Simulation summary

PBEsol on HSE06 geometries gives a zinc–nitrogen defect pair ($\mathrm{Zn_{Ga}}$–$\mathrm{N_{O}}$) in IGZO (P2/m) (ordered rows of Ga and Zn, defect charge +3, electron spin 1/2, site: O (neighbours 1 Ga + 3 In, avg. 2.15 Å), symmetry ≈ C1) a combined contribution of all gallium atoms to the net spin magnetisation of 0.00 electrons, a combined contribution of all indium atoms to the net spin magnetisation of 0.03 electrons, a combined contribution of all nitrogen atoms to the net spin magnetisation of 0.56 electrons, a combined contribution of all oxygen atoms to the net spin magnetisation of 0.39 electrons and a combined contribution of all zinc atoms to the net spin magnetisation of 0.03 electrons.
transition-state theory on PBE0-D3(BJ) gives the gas-phase reaction ZnMe(NiPr2) → ZnHMe + iPrN=CMe2 (remark: not checked against measurements) a log10(k∞/s⁻¹) at 200 °C of -5.1, a log10(k∞/s⁻¹) at 300 °C of -1.9 and a log10(k∞/s⁻¹) at 400 °C of 0.4.
r2SCAN+rVV10 gives wurtzite Al$_{0.67}$Sc$_{0.33}$N with 12.5% Y on the cation sublattice (stress-free, single Al$_{26}$Sc$_{16}$Y$_6$N$_{48}$ special quasirandom structure, collective polarization reversal through the hexagonal-BN-like intermediate) a V$_{TS}$ per cation of 23.62 Å3, an axial ratio c/a at the transition state of 1.261 and a calculated band gap (at the transition state) of 1.5 eV.
PBE0-D3(BJ)//ωB97X-D3(BJ) predicts that the process GeClBr$_3$(g) + e⁻ → GeBr$_3$(g) + Cl⁺(g) + 2e⁻ (remark: not checked against measurements) has a 0 K thermochemical limit for the reaction of 16.55 eV.
HISS predicts that Ca on Si's site in 4H-SiC (P63mc) (on the quasi-cubic site of Si, net spin 1 μB at charge +1 and 2 μB at charge 0) (remark: the spin is unsure; may be a broken-symmetry spin state) has a mass-weighted atomic displacement between the relaxed +1 and 0 charge states of 1.18 amu^½ Å and a peak atomic displacement for the +1/0 charge-state pair of 0.12 angstrom.
r2SCAN-D4//ωB97X-D3(BJ) gives the gas-phase ion-pair formation e⁻ + B(vinyl) → B⁺ + C2H3⁻ + e⁻ (remark: not checked against measurements) a 0 K thermochemical limit for the reaction of 12.33 eV.
PBE0-D3(BJ)/SMD//B3LYP-D4 predicts that the aqueous cleavage of the Ga-N bond of Ga(OH)2(H2O)-NHGa(OH)2(H2O) (a cluster model of GaN) by two HF (3 further explicit waters, etchant at 1 mol/L, its parts already together, a path on which the metal first binds the new group) (remark: this method missed its lab check; rough, as its top isn't a saddle; the metal has fewer neighbors than in many solids, so may react far more easily than its film; the metal may hold too few waters; ωB97M-V's barriers on metals are below measured ones; forms with a further bridge, which can be much lower, were left out) has an effective activation Gibbs energy at 25 °C (maximum rise above the lowest preceding minimum, reactants included) of 61.9 kJ mol⁻¹ and a log10 of the pseudo-first-order Eyring rate constant per bond in s⁻¹ at 25 °C and 1 mol/L preassociated etchant of 1.9.
LDA gives polar orthorhombic (Pca21) ZrO2 with Ga on 12.5% of the cation sites and compensating vacancies on 3.12% of the O sites (stress-free, one quasi-random Zr28Ga4O62 cell, uniform polarization reversal with oxygen crossing the cation planes, through Pbcm) (remark: the same calculation in r2SCAN+rVV10 missed its lab check; the polar phase is strongly distorted; includes an atom's hop to another site; real films switch at far lower fields) an intrinsic coercive field from the maximum slope of the switching path, forward of 15.9 MV/cm and an ideal coercive field from the steepest point of the switching energy profile, backward of 13.0 MV/cm.
r2SCAN+rVV10 predicts that anatase TiO2 with 1 In for Ti and 1 Ta for Ti in 8 formula units (lowest arrangement found, stress-free, space group P-42m) (remark: not checked against measurements) has a min(a, b, c) of 3.813 angstrom, a middle lattice parameter of 3.813 angstrom, a longest unit-cell edge of 9.832 angstrom, a V$_f$.u. of 35.74 Å3 and a maximum ionic displacement relative to the ideal sites of 0.18 angstrom.
harmonic transition-state theory on rev-vdW-DF2 gives the reaction Al(hfac)(CH3)* → Al(CH3)* + hfac* on Al-terminated θ-CuAl2(001) (hfac: hexafluoroacetylacetonate) (remark: this method missed its lab check on barriers; the saddle has no imaginary mode on a rigid slab; the barrier may be too low, as DFT didn't follow the whole path) a log10(k$_1$/s⁻¹), forward step, T = 200 °C of -2.8, a log10(k$_1$/s⁻¹), forward step, T = 300 °C of 0.1 and a log10(k$_1$/s⁻¹), forward step, T = 400 °C of 2.1.
rev-vdW-DF2 gives the reaction NHNH* → NHN* + H* on Mo(111) (remark: this method missed its lab check) a forward barrier E$_a$,fwd, referenced to the adsorbed reactant of 0.65 eV and a transition-state energy relative to the gas-phase reactant of -2.38 eV.
ωB97X-D3(BJ) predicts that gaseous RhF3⁻ (doublet, anion of: rhodium trifluoride) (remark: a ground state's spin is unsure) has a harmonic wavenumber of normal mode 1 of 6 in order of increasing frequency of 105 cm-1, a harmonic wavenumber of normal mode 2 of 6 in order of increasing frequency of 157 cm-1, a harmonic wavenumber of normal mode 3 of 6 in order of increasing frequency of 215 cm-1, a harmonic wavenumber of normal mode 4 of 6 in order of increasing frequency of 498 cm-1, a harmonic wavenumber of normal mode 5 of 6 in order of increasing frequency of 549 cm-1 and a harmonic wavenumber of normal mode 6 of 6 in order of increasing frequency of 555 cm-1.
rev-vdW-DF2 gives the reaction Ru(dmbd)(CO)3* + O* → Ru(CH3C(CH)C(CH2)CH3)(CO)3* + OH* on Ru(10-15) (dmbd: 2,3-dimethylbutadiene) (remark: this method missed its lab check; only an estimate, as no saddle converged) an activation barrier with respect to the separately adsorbed reactants of 1.53 eV.
PBE0-D3(BJ) gives the gas-phase reaction SnH3(NiPr2) → SnH3(NHiPr) + propene (remark: not checked against measurements) a ΔH‡ (298 K), one step of 246.7 kJ mol⁻¹ and a Δ‡S (one step, 298 K, 1 bar) of -1 J/(mol K).
PBEsol (partly with r2SCAN force constants) + T-matrix and Boltzmann transport gives gadolinium incorporated on the gallium sublattice in gallium arsenide (neutral charge state, defect density 1×10²⁰ cm⁻³) (remark: the same calculation in r2SCAN missed its lab check; from a small supercell, whose images affect the defect strongly) a phonon thermal conductivity at 200 K of 22.0 W/m·K, a phonon thermal conductivity at 400 K of 12.9 W/m·K and a phonon thermal conductivity at 600 K of 9.16 W/m·K.
HSE06 predicts that an aluminum monovacancy in α-aluminum oxide (R$\bar{3}$c) (charge -1, spin 1, about C1 symmetry, nucleus: O with 3 Al at 1.77 to 1.84 Å, 3.12 Å from the atom with the most spin) has a ¹⁷O Fermi contact term of -4.87 MHz, a ¹⁷O anisotropic HFCC A$_{aniso}$ (A∥ = A$_{iso}$ + 2A_aniso) of -3.99 MHz, a site spin magnetisation (Voronoi-cell integration) of 0.046 electrons, a site-projected net spin of s character (PAW sphere) of 0.002 electrons and a p contribution to the site's PAW-sphere spin magnetisation of 0.042 electrons.
harmonic transition-state theory on RPBE//rev-vdW-DF2 predicts that the reaction Mo(CO)6* → Mo(CO)5* + CO* on Si-terminated tetragonal MoSi2(112) precovered with 15.7 Si per nm² (lateral cell area: 1.65 nm²) (remark: the barrier may be far too high, as the path may not begin at the reactant's lowest pose; the surface itself rearranges; the layer rearranges into a lower form than its reference; the search may have missed a lower arrangement of the layer; the layer is metastable; the barrier may be far too high, as the top wasn't joined to the reactant; no saddle, as the path falls straight to the products) has a base-10 logarithm of the reactive sticking coefficient at 300 °C of -8.6.
transition-state theory on HSE06-D3(BJ)//r2SCAN+rVV10 gives the reaction Ru(CO)3(tmm·H)* + H2 → RuH(CO)3(tmm·H)* + H* (with that H on an atom that held the fragment) on amorphous SiO$_2$ slab with a surface OH density of 4.1 nm⁻² bearing the O-Ru(CO)$_3$(tmm·H)* species from addition of Ru(tmm)(CO)$_3$ to O-H* (10 Pa gas pressure, 1.45 nm² cell) (remark: not checked against measurements; a by-product's leaving isn't counted; a product has no bond to the surface, and might desorb; one patch of a glass that a learned potential made; other bonds change too; the product can fall back, so it assumes a further step that takes 1 s; the slab has a lower form; with estimated vibrations) a log₁₀ of the net reaction rate per surface site (s⁻¹) at 150 °C, side reactions ignored of -11.8, a log₁₀ of the net reaction rate per surface site (s⁻¹) at 250 °C, side reactions ignored of -9.0, a log₁₀ of the net reaction rate per surface site (s⁻¹) at 350 °C, side reactions ignored of -7.1 and a log₁₀ of the net reaction rate per surface site (s⁻¹) at 450 °C, side reactions ignored of -7.1.
PBEsol gives polar orthorhombic Hf$_{0.5}$Zr$_{0.5}$O$_2$ (space group 29) with a cation-site Ge fraction of 6.25% ((111)-oriented film at 0% biaxial strain, single Hf$_{15}$Zr$_{15}$Ge$_2$O$_{64}$ special quasirandom structure) (remark: not checked against measurements) a direction-averaged clamped-strain static permittivity of 25.3, a static relative permittivity ε$_r$ along the film normal at constant strain of 26.1, a mean optical dielectric constant of 5.28, a static dielectric constant along the long a axis at fixed strain of 20.7, a low-frequency dielectric constant along [010], clamped cell of 27.9 and a low-frequency dielectric constant along [001], the polar axis, at constant strain of 27.2.
r2SCAN molecular dynamics predicts that one impact of a neutral 5 eV Cl atom on MoS$_2$ monolayer (incident along the normal, on a line that passes 1.44 Å from S at the top and 1.89 Å from S at the top, slab at 0 K) (remark: not checked against measurements; one trajectory, not a mean) has a Cl kinetic energy after reflection of 1.50 eV, an E$_f$/E$_i$ of the scattered Cl of 30.1 %, a Cl reflection angle (from the surface normal) of 14 ° and a scattering angle θ of reflected chlorine (from the direction of incidence) of 166 °.
TASK on r2SCAN+rVV10 geometries predicts that tetragonal (P4mm) PbTiO$_3$(001) sandwiched between SrO-terminated SrRuO$_3$(001) electrodes under short-circuit conditions (17 cation planes thick, ending in TiO2, cubic perovskite SrRuO3 strained to fit the film, abrupt single-domain model, with Al in place of all the outermost cations at its top interface, polarized toward the top interface) (remark: the same calculation in HSE06 missed its lab check; carriers spilled into the film in r2SCAN+rVV10, so barriers and fields reflect a pinned band edge, not the interface) has an E$_C$ − E$_F$ at the interface that the polarisation points away from of 2.45 eV, an electron SBH at the interface on the head side of the polarization vector of 1.31 eV, a hole Schottky barrier height with polarization pointing away from the interface of 0.07 eV and a hole Schottky barrier height with polarization pointing toward the interface of 1.21 eV.
r2SCAN gives indium incorporated on the aluminum sublattice in zinc-blende aluminum phosphide (F$\bar{4}$3m) a nearest-neighbour distance d$_{NN}$ of In (neighbour: P), charge 0 of 2.49 angstrom and an In dopant offset from the lattice site at q = 0 of 0.04 angstrom.
PBEsol ΔSCF on HSE06 geometries predicts that a Ga atom (bonded to 6 O at 1.94 to 2.08 Å; 7.0 Å into the β-Ga2O3 from the interface) in a stack of amorphous Al$_2$O$_3$ film on a β-Ga$_2$O$_3$($\bar{2}$01) substrate (remark: atoms' shifts narrowly missed their lab check; one small model of the interface; the glass has partly ordered) has a ΔBE of Ga 2p (reference: mean line inside β-Ga$_2$O$_3$) of -0.08 eV, an initial-state part of the Ga 2p shift (relative to the mean line inside the β-Ga2O3) of -0.08 eV and a final-state (screening) part of the Ga 2p shift (relative to the mean line inside the β-Ga2O3) of 0.00 eV.
r2SCAN + SOC gives Cu2GeS3 (Imm2) (r2SCAN structure, axes a < c < b) (remark: its Fermi surface is small, so slight doping could change this greatly; it has a gap, or nearly one, in some functional, so may be no metal) a ρ₀λ product along a (constant mean free path approximation) of 348 ×10⁻¹⁶ Ω m², a (ρ₀λ)_b, constant mean free path of 1460 ×10⁻¹⁶ Ω m², a (ρ₀λ)_c, constant mean free path of 989 ×10⁻¹⁶ Ω m² and a resistivity scaling figure of merit ρλ (constant-λ approximation, from orientation-averaged σ) of 657 ×10⁻¹⁶ Ω m².
harmonic transition-state theory on optB88-vdW//rev-vdW-DF2 gives the reaction Ni(tmeda)(C2H4)Cl* → Ni(tmeda)Cl* + C2H4* on Al/Ni-terminated NiAl(110) (tmeda: tetramethylethylenediamine) (remark: the same calculation in rev-vdW-DF2 missed its lab check on barriers; only an estimate, as no saddle converged) a log₁₀(k_−1/s⁻¹), reverse step, per site with θ = 1 for each reacting adsorbate, T = 300 °C of 10.6.
CCSD(T)//ωB97X-D3(BJ) predicts that vapor-phase SiH2 insertion into a bond of RhCl3 producing Rh(SiH2Cl)Cl2 (remark: the same calculation in ωB97M-V missed its lab check on transition metals' reaction enthalpies; a ground state's spin is unsure) has a reaction enthalpy ΔH$_r$ (298 K) of -403.1 kJ mol⁻¹.
binary-encounter-Bethe (BEB) theory on Hartree-Fock orbitals with an ωB97M-V threshold gives gaseous BF3(py) (name: trifluoro(pyridine)boron) (remark: not checked against measurements) a total ionisation cross section σ$_{ion}$ for 12 eV electrons of 0.131 Å², a total ionisation cross section σ$_{ion}$ for 15 eV electrons of 0.757 Å², a total ionisation cross section σ$_{ion}$ for 20 eV electrons of 2.75 Å², a total ionisation cross section σ$_{ion}$ for 30 eV electrons of 7.34 Å², a total ionisation cross section σ$_{ion}$ for 50 eV electrons of 12.2 Å² and a total ionisation cross section σ$_{ion}$ for 70 eV electrons of 14.0 Å².
r2SCAN-D4/SMD//B3LYP-D4 with no outer waters predicts that the aqueous conversion of [Ti(C3H2O4)(OH)3(H2O)]⁻ (distorted octahedral, singlet, ligand bound by 2 carboxyl O) to [TiO(C3H2O4)(OH)(H2O)]⁻ (square pyramidal, singlet, ligand bound by 2 carboxyl O) (balanced by liquid water; ligand, in any protonation state: malonate) (remark: not checked against measurements) has a standard Gibbs energy difference (products − reactants) at 25 °C of 9.8 kJ mol⁻¹.
LAK on r2SCAN geometries predicts that an In atom (neighbours O at 2.05, 2.08, 2.14, 2.17 and 2.19 Å; nearest metal In at 3.36 Å; 5.17 Å from the defect) at an O vacancy (charge +1; the missing O was bonded to 1 In, 1 Ga and 2 Zn; nearest metals Ga at 1.8 Å, In at 2.0 Å, Zn at 2.6 Å, Zn at 2.8 Å and Zn at 2.9 Å) in amorphous In-Ga-Zn oxide (In:Ga:Zn = 3:1:2) (remark: not checked against measurements; a learned potential made the glass; the structure isn't a minimum in HSE06; the isotropic part lacks core polarization; this form is never the stable one in HSE06) has a ¹¹⁵In hyperfine tensor average (A$_{xx}$ + A$_{yy}$ + A$_{zz}$)/3 of 54.2 MHz, a principal value of A(¹¹⁵In) with the smallest magnitude of 51.2 MHz, a ¹¹⁵In HFCC (intermediate-magnitude principal component) of 51.6 MHz and an A$_{max}$(¹¹⁵In) (hyperfine principal value of largest magnitude) of 59.9 MHz.
harmonic transition-state theory on rev-vdW-DF2 gives MoO(NH$_2$)Cl$_4$* dissociation to MoOCl$_4$* + NH$_2$* on β-Mo$_2$N(001) (Mo/N termination) (remark: this method missed its lab check on barriers; the barrier may be too low, as DFT didn't follow the whole path) a log10(k$_1$/s⁻¹), forward step, T = 200 °C of 8.2, a log10(k$_1$/s⁻¹), forward step, T = 300 °C of 9.0, a log10(k$_1$/s⁻¹), forward step, T = 400 °C of 9.5 and a log₁₀(k_−1/s⁻¹), reverse step, per site with θ = 1 for each reacting adsorbate, T = 300 °C of -7.3.
rev-vdW-DF2 gives the (100) facet of CoSi, Co/Si-terminated, with adsorbed NH$_2$ (lateral cell area: 1.17 nm²) (remark: not checked against measurements; the surface itself rearranges) an average formation energy per adsorbed species at 8.5 per square nanometre, relative to NH$_3$ and H$_2$ in the gas phase of -0.43 eV, an average formation energy per adsorbed species at 10.2 per square nanometre, relative to NH$_3$ and H$_2$ in the gas phase of -0.35 eV, an average formation energy per adsorbed species at 11.1 per square nanometre, relative to NH$_3$ and H$_2$ in the gas phase of -0.26 eV, an average formation energy per adsorbed species at 11.9 per square nanometre, relative to NH$_3$ and H$_2$ in the gas phase of -0.16 eV and an average formation energy per adsorbed species at 15.4 per square nanometre, relative to NH$_3$ and H$_2$ in the gas phase of 0.26 eV.
r2SCAN+rVV10//rev-vdW-DF2 predicts that C$_2$H$_4$ adsorbed on C54-TiSi$_2$(111) with Si termination (remark: the same calculation in rev-vdW-DF2 missed its lab check on binding energies) has a ΔG$_{ads}$ (harmonic approximation, 200 °C, 10 Pa) of 0.26 eV, a ΔG$_{ads}$ (harmonic approximation, 300 °C, 10 Pa) of 0.52 eV and a ΔG$_{ads}$ (harmonic approximation, 400 °C, 10 Pa) of 0.77 eV.